Calculated properties

r2SCAN+rVV10//rev-vdW-DF2 predicts that atomic Ti adlayer on Al-terminated Al<sub>3</sub>Ti(110) (1.4 nm² surface supercell) (remark: not checked against measurements; lies above a mixture of thinner and denser layers in rev-vdW-DF2; the program warned about an electronic state) has an E<sub>f</sub> per adsorbate at 2.9 nm⁻² (average, referenced to bulk Ti) of 0.35 eV, an E<sub>f</sub> per adsorbate at 4.3 nm⁻² (average, referenced to bulk Ti) of 0.37 eV, an E<sub>f</sub> per adsorbate at 12.9 nm⁻² (average, referenced to bulk Ti) of 0.25 eV and an E<sub>f</sub> per adsorbate at 15.7 nm⁻² (average, referenced to bulk Ti) of 0.28 eV.
harmonic transition-state theory on RPBE//rev-vdW-DF2 predicts that CHC* → C2* + H* on Mo(110) has a log10(k<sub>f</sub>/s⁻¹) at 200 °C of 3.3, a log10(k<sub>f</sub>/s⁻¹) at 300 °C of 5.0, a log10(k<sub>f</sub>/s⁻¹) at 400 °C of 6.3 and a 300 °C reverse rate constant per site at unit coverages, log10(k/s⁻¹) of 3.4.
r2SCAN+rVV10 gives polar orthorhombic (Pca21) ZrO<sub>2</sub> with Mg on 3.12% of the cation sites and compensating vacancies on 1.56% of the O sites (coherently strained (111) film, 0% biaxial, disorder represented by one Zr<sub>31</sub>MgO<sub>63</sub> quasirandom cell, single ferroelectric domain, 1-axis long, 3-axis parallel to the fluorite-referenced polarization) (remark: not checked against measurements) a d<sub>33</sub>,eff of a clamped film along the film normal of -2.02 pm/V.
transition-state theory on HSE06-D3(BJ)//r2SCAN+rVV10 gives (1,3-cyclohexadiene)(p-cymene)ruthenium adsorbed on a full inhibitor layer of acetylacetone (enol) (bound by Hacac + NH2* → C5H7O2* + NH3; 3.4 per nm²), less one molecule per cell, on a-Si<sub>3</sub>N<sub>4</sub> surface bearing 4.3 NH<sub>2</sub> groups and 4.3 NH groups per nm² (1.16 nm² surface unit cell) (remark: not checked against measurements; crowded by its periodic images; one patch of a glass that a learned potential made; the slab has a lower form; with estimated vibrations) an E<sub>a</sub>(molecular desorption, 250 °C) in the Arrhenius rate law of 0.71 eV, a log10 of the rate coefficient for molecular desorption in s⁻¹ at 150 °C of 10.5 and a log10 of the rate coefficient for molecular desorption in s⁻¹ at 250 °C of 12.1.
HISS predicts that the Si_C defect near the polar-face SiO<sub>2</sub>/4H-SiC interface (1.1 Å into the 4H-SiC from interface 1, the Si face, (0001), of 4H-SiC against SiO2, at a site bonded to 4 Si, Fermi level at the VBM of 4H-SiC, against Si and graphite) (remark: one site in one model; not checked against measurements) has a defect formation energy E<sub>f</sub> for q = +2 of 2.76 eV, a defect formation energy E<sub>f</sub> for q = +1 of 2.86 eV and a defect formation energy E<sub>f</sub> for q = 0 of 3.17 eV.
r²SCAN predicts that a Zn atom (bonded to 4 O at 1.91 to 2.02 Å) in amorphous In-Ga-Zn-O (In:Ga:Zn = 3:1:2) (pristine structure from quench run 5) (remark: such values missed their lab check; a learned potential made the glass) has a nuclear quadrupole coupling constant C_Q of ⁶⁷Zn of 28.9 MHz and a η (EFG) of 0.21.
B2GP-PLYP-D3(BJ)//ωB97X-D3(BJ) gives gaseous LaCp3 (name: tris(cyclopentadienyl)lanthanum) (remark: not checked against measurements) a vertical ionization potential of 7.33 eV, an adiabatic IP of 7.40 eV, a vertical electron affinity of 0.28 eV, an adiabatic electron affinity of 0.49 eV and an E(neutral) − E(anion) at the anion's equilibrium geometry of 0.42 eV.
HSE06 on r2SCAN geometries gives an O atom (bonded to 3 In; 3.44 Å from the defect) at an O vacancy (charge 0; the missing O was bonded to 3 In and 1 Zn; nearest metals Zn at 1.6 Å, In at 1.6 Å, In at 2.3 Å, In at 2.5 Å and Ga at 3.6 Å) in amorphous InGaZnO4 (remark: such values missed their lab check; a learned potential made the glass) a ¹⁷O quadrupole coupling constant (C_Q) of 4.99 MHz.
HSE gives one N atom replacing one O atom in amorphous In-Zn oxide (In:Zn atomic ratio 1:2) (O site with Zn–O = 1.88 Å and In–O = 2.03, 2.05 Å before defect formation) (remark: a learned potential made the glass; not checked against measurements, and a related check on crystals missed; a single hole may be bound too weakly; one site in one model) a donor level (+/0) below E<sub>c</sub> of 0.76 eV, an acceptor level (0/-) below E<sub>c</sub> of 0.71 eV, a donor level (+/0) above E<sub>v</sub> of 1.26 eV and an acceptor level (0/-) above E<sub>v</sub> of 1.30 eV.
scalar-relativistic PBE0 predicts that the Mn–Re pair (neutral atoms, isolated) (lowest-lying state found, measured from the free-atom dissociation limit) (remark: not checked against measurements; lacks spin-orbit coupling, which matters here) has an interatomic potential energy U(r) at r = 1.6 Å of 4.166 eV, an interatomic potential energy U(r) at r = 1.8 Å of 1.652 eV, an interatomic potential energy U(r) at r = 2 Å of 0.432 eV and an interatomic potential energy U(r) at r = 2.2 Å of -0.196 eV.
RPBE//r2SCAN+rVV10 gives the etch step (*O)3Si(OH) + H2O(g) → (*O)2Si(OH)2 + *OH (H2O breaking the Si-O back bond) on α-cristobalite SiO2(101) with 4.9 single silanols per nm² (1.63 nm² cell) (remark: not checked against measurements) an adsorption energy before reaction (negative if bound) of -0.39 eV, a reaction energy from the separated reactants to the product of 1.08 eV and an E<sub>rxn</sub> at the lowest-energy site found, separated reactants → product of 0.31 eV.
ωB97M-V//ωB97X-D3(BJ) predicts that gaseous SH(NMe2) (name: (dimethylamido)hydridosulfur) has a S(3p) character of the attached electron's orbital after anion fragmentation of 94 % and a ⟨r²⟩^(1/2) of the extra electron's orbital in the dissociated anion of 1.6 angstrom.
r2SCAN+rVV10 gives wurtzite GaN with Zn on 25% of the cation sites and Zr on 25% of the cation sites (stress-free, one quasi-random Ga24Zn12Zr12N48 cell, uniform polarization reversal through the layered hexagonal structure) (remark: not checked against measurements) a polarization reversal barrier of 192.1 meV per formula unit, a ΔE between final and initial polarization states, E<sub>final</sub> − E<sub>initial</sub>, with dopants kept on their original sites of -2.3 meV per formula unit and a spontaneous polarisation along c, taken as half the switched charge of 111.9 μC/cm2.
RPBE//rev-vdW-DF2 predicts that the reaction Ni(tmeda)Cl2* + SiI3* → Ni(tmeda)Cl* + SiClI3* on Ni/Si-terminated NiSi(111) (tmeda: tetramethylethylenediamine) (remark: this method puts whole depositions too far uphill) has a ΔE<sub>r</sub> (each adsorbed species calculated separately) of -0.35 eV.
HSE predicts that the complex formed by substitutional B and substitutional In in elemental silicon (charge -1, spin 1/2, about C3v symmetry, nucleus: Si with 4 Si at 2.36 to 2.39 Å, 3.54 Å from the atom with the most spin, mean of 3 alike) has a net spin within the atom's Voronoi cell of 0.048 electrons, a N<sub>s</sub>↑ − N<sub>s</sub>↓ in the atom's PAW sphere of 0.004 electrons, a p-orbital spin population in the atom's PAW sphere of 0.020 electrons and a d-orbital spin population in the atom's PAW sphere of 0.001 electrons.
PBE0-D3(BJ)//ωB97X-D3(BJ) gives the gas-phase dissociative electron attachment e⁻ + GeH2F → GeH2⁻ + F (remark: not checked against measurements) a thermochemical onset at 0 K of 3.04 eV.
RPBE-D3//r2SCAN+rVV10 predicts that HBr adsorbed on fluorinated monoclinic HfO2(-111), with 18.3 F per nm² (coverage 0.76 per nm², intact) (remark: not checked against measurements; the surface is metastable, as it has a lower form) has an energy of adsorption, negative when adsorption is favorable of -0.14 eV.
CCSD(T)//ωB97X-D3(BJ) predicts that e + InBr<sub>2</sub> → Br + InBr+ + 2e (dissociative ionization, gas phase) (remark: not checked against measurements) has a thermochemical onset at 0 K of 10.61 eV.
HSE06 on r2SCAN+rVV10 geometries gives wurtzite-type AlN with yttrium on 8.33% of the cation sites, segregated to every second (0001) plane (supercell of Al<sub>44</sub>Y<sub>4</sub>N<sub>48</sub>, σ<sub>ij</sub> = 0 for all components) (remark: this method missed its lab check) a calculated band-gap energy (counting any defect levels) of 4.96 eV.
ωB97M-V//ωB97X-D3(BJ) gives the gas-phase dissociative electron attachment e⁻ + InH(OEt) → InH + OEt⁻ (remark: not checked against measurements) a thermochemical onset at 0 K of 0.21 eV.
ωB97X-D3(BJ) predicts that gaseous Ta(NEt)Br3⁺ (doublet, cation of: tribromo(ethylimido)tantalum) has a minimum Hirshfeld spin population on any Br atom of 0.00 and a highest bromine atomic spin population (Hirshfeld) of 0.09.
B2GP-PLYP-D3(BJ)//ωB97X-D3(BJ) gives the gas-phase dissociative electron attachment e⁻ + ScH(NHMe)2 → ScH(NHMe) + NHMe⁻ (remark: not checked against measurements) a thermochemical onset at 0 K of 3.77 eV.
B3LYP-D4/C-PCM predicts that the second transition state in the aqueous cleavage of the B-O bond of [B(OH)2F-OSiH3]⁻ (a cluster model of borosilicate glass) by acid hydrolysis with H3O⁺ (3 further explicit waters, etchant at 1 mol/L, dissociative path; at this point: B-O forms) has a B–O_LG distance (LG: leaving group) of 3.509 angstrom, a magnitude of the imaginary frequency ν‡ of 164 cm^-1, a length of the forming B–O bond of 2.087 angstrom and a bond angle between the attacking and departing groups of 78 degrees.
CCSD(T)//ωB97X-D3(BJ) gives the gas-phase ion-pair formation e⁻ + hmds → (CH3)2SiNSi(CH3)3⁺ + CH3⁻ + e⁻ (parent molecule: bis(trimethylsilyl)aminyl radical) (remark: not checked against measurements) a thermochemical onset at 0 K of 9.39 eV.
r²SCAN gives a Zn atom (neighbours O at 1.90, 2.09, 2.11 and 2.43 Å; H at 1.67 Å; nearest metal In at 2.94 Å; 1.67 Å from the defect) at an O vacancy holding one H (charge -1; as H on metal; the missing O was bonded to 1 In and 2 Ga; nearest metals Ga at 1.5 Å, Ga at 1.7 Å, In at 2.7 Å, Zn at 3.1 Å and In at 3.5 Å) in amorphous In-Ga-Zn-O (In:Ga:Zn = 1:3:2) (remark: such values missed their lab check; a learned potential made the glass; metals trap two of the electrons, and in HSE06 such forms are almost never as stable as charge +1) a nuclear quadrupole coupling constant C_Q of ⁶⁷Zn of -32.6 MHz and a η (EFG) of 0.37.
r2SCAN + Landauer transport predicts that N-decorated Σ11 (113)[1-10] STGB of FCC Ir (solute in interstitial positions, 1.17 per nm² of boundary area) (remark: this method missed its lab check on pure metals' clean boundaries; may not be converged) has a solute-induced increase in specific grain boundary resistance of 0.036 fΩ m², an area-specific resistance of 0.321 fΩ m², an average reflection probability R of 39.5 % and an area-normalized Landauer conductance of 1.233 ×10¹⁵ S/m².
harmonic transition-state theory on RPBE//rev-vdW-DF2 gives CH<sub>3</sub>C(CH<sub>2</sub>)N(ads) → CH<sub>3</sub>CN(ads) + CH<sub>2</sub>(ads) on Cu(111) a log10(k<sub>f</sub>/s⁻¹) at 200 °C of -0.6, a log10(k<sub>f</sub>/s⁻¹) at 300 °C of 2.0, a log10(k<sub>f</sub>/s⁻¹) at 400 °C of 3.8 and a 300 °C reverse rate constant per site at unit coverages, log10(k/s⁻¹) of 4.9.
optB88-vdW//r2SCAN+rVV10 gives isopropoxodimethylaluminium adsorbed on a full inhibitor layer of bis(dimethylamino)dimethylsilane (bound by SiMe2(NMe2)2 → SiC6H17N2* + ½ H2; 1.9 per nm²) on Ru(0001) (clean surface) (1.57 nm² surface unit cell) (remark: not checked against measurements) an adsorption energy for molecular (undissociated) adsorption, negative if favourable of -1.27 eV.
scalar-relativistic PBE0 predicts that the Si–Te pair (neutral atoms, isolated) (head-on impact, CM-frame energies, lowest electronic state obtained) (remark: not checked against measurements) has a r<sub>min</sub>(E = 1 eV) of 1.756 angstrom, a r<sub>min</sub>(E = 3 eV) of 1.698 angstrom, a r<sub>min</sub>(E = 10 eV) of 1.561 angstrom, a r<sub>min</sub>(E = 30 eV) of 1.349 angstrom, a r<sub>min</sub>(E = 100 eV) of 1.051 angstrom and a r<sub>min</sub>(E = 300 eV) of 0.800 angstrom.
HSE gives Se on Ga's site in free-standing monolayer GaSe (remark: not checked against measurements) a formation energy of the neutral defect relative to solid Se and solid Ga of 2.92 eV, an E<sub>f</sub> (q = 0, Ga-rich) of 4.34 eV and an E<sub>f</sub> (q = 0, Se-rich) of 1.50 eV.
rev-vdW-DF2//r2SCAN+rVV10 predicts that the reaction Zr(C2H5)2* + 2 F* → Zr vacancy + ZrF2(C2H5)2(g) at a top Zr atom (originally bonded to 6 F) on ZrF<sub>4</sub>(100) in the β phase (surface unit cell of 1.54 nm²) (remark: not checked against measurements) has an energy cost of releasing the etch product from the surface into the gas phase of 2.56 eV.
HSE gives O-deficient, In-doped monoclinic Hf<sub>0.5</sub>Zr<sub>0.5</sub>O<sub>2</sub> (P21/c), 18.8% of cation sites holding In and 4.69% of O sites empty for charge neutrality (zero stress, one Hf<sub>13</sub>Zr<sub>13</sub>In<sub>6</sub>O<sub>61</sub> special quasirandom structure (SQS)) (remark: not checked against measurements) a shortest lattice parameter of the pseudocubic cell of 5.179 angstrom, an intermediate-length cell edge in the pseudocubic setting of 5.179 angstrom and a largest pseudocubic lattice parameter of 5.325 angstrom.